Simulation summary

formula, space group, case, functional, remark, result
Sn₃AsTe₂, C2/m, "(001) slab, 19.7-Å-thick slab", LDA, doubtful: it includes the strain energy of another functional's geometry, surface energy γ 0.37 J/m^2
HfZr2NbS8, C2/m, "sheet, 1 layer", r2SCAN+D3(BJ), -, cleavage energy 0.37 J/m^2